First-principles data

We ran RPBE//rev-vdW-DF2 on the splitting of surface-bound CH3OH into surface-bound CH3O and H on the rhodium (111) surface already carrying 1.9 ethylcyclopentadienyl ligands per square nanometer (1.57 nm² cell) (remark: it binds differently on the clean surface; the clean surface's cell may differ in width) and found that its transition-state energy relative to that on the clean surface, both referenced to the gas phase is 0.21 eV.

We ran r2SCAN+rVV10 on the reaction Zr* + 4 F* + 3 Zn(C2H5)2(g) → Zr vacancy + ZrF(C2H5)3(g) + 3 ZnF(C2H5)(g) at a top Zr atom (originally bonded to 6 F; already out on the surface, 6.4 Å from its lattice site) on fluorinated monoclinic ZrO2(-111), with 18.0 F per nm² (in a rebuilt form of the surface, 1.33 nm² cell) (remark: this method missed its lab check on which materials etch; the last uptake includes an O atom's return to its site; the surface has many rebuilt forms, and lower ones may exist; the surface is metastable, as it has a lower form) and found that its overall ΔE per removed atom is 6.17 eV.

We ran DFT (PBEsol) on the band of the antisymmetric Hf-Cl stretch of Cl bonded to Hf (one mode per cell) at the reacting site after the step Hf-O-H* + HfCl4 → Hf-O-HfCl3* + HCl (earlier: HfCl4 binds at O-H and loses Cl as HCl, then H2O replaces the grafted group's Cl with OH, releasing HCl (three times)) on (101) surface of α-cristobalite SiO2 with 4.9 Q³ silanols/nm² (1.6 nm² cell) (remark: not checked against measurements; the product may have lower forms; less sure, as it couples to atoms that were held) and found that its surface-normal component of the infrared intensity per cell is 0.7 km/mol.

When an In atom (bonded to 5 O; 3.26 Å from the defect) at interstitial H (charge -1; as H on metal; nearest metals Zn at 1.6 Å, Ga at 1.7 Å, Zn at 3.0 Å, Ga at 3.2 Å and In at 3.3 Å) in a-InGaZnO4 cooled at a rate of 3 × 10¹² K/s is calculated with r2SCAN meta-GGA (remark: not checked against measurements; a learned potential made the glass; usually not the lowest form at this charge; without the cell's charged background, about 0.2 eV higher per unit of positive charge; with the core hole its sign may differ), the initial-state In 1s core-level binding energy shift relative to the In average in the defect-free film is 0.28 eV and the defect-induced initial-state shift in the In 1s binding energy of the same atom is 0.08 eV.

When an Y_Sb center in stibnite antimony(III) sulfide (on the 4c site with 5 S neighbours at a mean 2.70 Å) is calculated with r2SCAN+rVV10 with HSE06 band edges (remark: a lower state may be missing; a further charge may be stable), the q_max (stable charge states) is 2 e and the lowest value of q among the stable charge states is -2 e.

We ran HSE06 hybrid DFT on an I_Sb center in gallium(III) antimonide (GaSb) (with the pure elements as reservoirs) (remark: an unsure finite-size correction; not checked against measurements) and found that its defect formation energy at mid-gap is 1.45 eV, its stable charge state q at midgap EF is 2 e, its formation energy in the +2 charge state with the Fermi level at the valence band maximum is 0.57 eV and its formation energy in the 0 charge state with the Fermi level at the valence band maximum is 2.16 eV.

We ran HSE06 ΔSCF on r2SCAN+rVV10 geometries on a Ga atom (in C2H7GaNO; bonded to O and N, and to 2 O of the surface) of the adsorbed product of the step O-Ga(NMe2)2* + H2O → O-Ga(NMe2)(OH)* + HNMe2 (earlier: Ga(NMe2)3 monomer binds at O-H and loses NMe2 as HNMe2) on hydroxylated wurtzite ZnO(0001) (5.6 bridging OH/nm²) (coverage 0.92 per nm²) (remark: not checked against measurements; the slab has an unscreened polarization field; the product may have lower forms) and found that its core-level Ga 2p3/2 binding-energy shift (relative to Ga bonded to 3 N in gaseous Ga(NMe2)3) is -2.79 eV.

We ran r2SCAN + one-dimensional multiphonon theory with HSE06 coupling on Fe on Al's site in wurtzite AlN (space group P63mc) (net spin 5 μB at charge 0 and 4 μB at charge -1) (remark: other routes probably dominate; such values missed their lab check badly, and real capture can be far faster) and found that its electron trapping cross-section at room temperature, direct multiphonon mechanism, trap charge 0 before capture is 2.1e-22 cm².

When TaF(ads) → Ta(ads) + F(ads) on TaSi2(10-12) (Si termination) with 15.7 Si nm⁻² preadsorbed (1.53 nm² cell) is calculated with rev-vdW-DF2 (remark: the layer has a lower arrangement that the search missed; the surface itself rearranges; the layer rearranges into a lower form than its reference; the layer is metastable), the Ta–F distance in the transition state, breaking bond is 2.52 Å, the modulus of the imaginary harmonic frequency of the transition structure on a rigid slab is 103 cm⁻¹, the total net Bader charge of the adsorbed species in the TS geometry is -0.01 e and the zero-point energy correction to the forward activation energy is -0.02 eV.

We ran PBE0-D3(BJ)//ωB97X-D3(BJ) on the vapor-phase conversion of Pt(CH2CHCH2)2 into PtH(CH2CHCH2)2(SiH3) via SiH4 oxidative addition (remark: the same calculation in ωB97M-V missed its lab check on activation energies) and found that its activation enthalpy at 298 K relative to the separated reactants on the singlet surface is 26.4 kJ mol⁻¹.

When a shorted FeCAP made of (111)-oriented Pca21 HfO2 and Ru(0001) electrodes (6 cation planes thick, hcp Ru strained to fit the film, abrupt single-domain model, polarization counted from cubic fluorite, with 1/2 O added for each outermost cation at its top interface, at the top electrode) is calculated with r2SCAN+rVV10 (remark: this method missed its lab check; includes any change in the interface's bonding), the ΔΦB for electrons (P away from electrode − P toward electrode) is -0.11 eV and the effective charge-screening length l_eff is -0.015 Å.

We ran optB86b-vdW on an antiparallel bilayer of Sb2Te3 sliding from AbCaB CbAcB to AbCaB AcBaC stacking (sites lettered from the bottom, anions in capitals) (remark: not checked against measurements; sensitive to the choice of valence shells) and found that its interlayer binding energy Eb is 24.62 meV/Å², its energy barrier to lateral sliding of the layers is 35.82 meV per unit cell, its sliding barrier per area ΔE/A is 2.272 meV/Å² and its maximum shear stress along the interlayer sliding path is 468 MPa.

When the band of the in-plane vibration of H bonded to three Ir (the highest in wavenumber of 3 such; 2 modes per cell) at the reacting site after the step SiH3* → SiH2* + H* (earlier: SiH4 dissociates at its bond to H) on Ir(111) (clean) (1.0 nm² cell) is calculated with r2SCAN+rVV10 (remark: such values missed their lab check in r2SCAN+rVV10; one H had left the Si atom beforehand, which the equation doesn't show; the product may have lower forms), the harmonic frequency ω of the band's lowest-frequency mode is 622 cm⁻¹ and the harmonic wave number of the uppermost mode in the band is 635 cm⁻¹.

When an O atom (neighbours Ga at 1.86 Å (which has 5 O), In at 2.15 Å (6 O), In at 2.15 Å (6 O), In at 2.27 Å (6 O)) in amorphous InGaO_x (In/Ga = 3/1) (defect-free, quenched sample 6, 1 eV broadening, energy scale calibrated to ZnO's measured peak) is calculated with r2SCAN with half a core hole (remark: such values missed their lab check; a learned potential made the glass), the O K-edge absorption threshold (taken at a cross-section of 0.25 Mb) is 532.10 eV, the absorption-weighted mean photon energy ⟨E⟩ at the O K edge from 528 to 548 eV is 539.16 eV, the energy position of peak 1 of 3 in the O K-edge X-ray absorption near-edge structure is 534.2 eV, the photon energy of O K-edge absorption peak 2 of 3 is 540.3 eV and the energy of the 3rd of 3 absorption maxima at the oxygen K edge is 542.4 eV.

We ran RPBE//r2SCAN+rVV10 on the reaction H2S(g) → S(surface) + H2(g) on clean Cu(100) surface after uptake of 1.0 S atoms/nm² (1.01 nm² cell) (remark: r2SCAN+rVV10 missed its lab check) and found that its ΔEr averaged over coverage from 0 to this value is -1.21 eV.

We ran r2SCAN+rVV10 on a surface Ru atom (bonded to 9 Ru, and to O of the adsorbate; level with the adsorbate-free surface's top heavy atom) beside intact adsorbed tBuOH on Ru(0001) (clean surface) (coverage 0.99 per nm²) and found that its minimum Ru–Ru bond length is 2.60 Å, its largest bond length d(Ru–Ru) is 2.73 Å and its surface–adsorbate Ru–O bond length is 2.24 Å.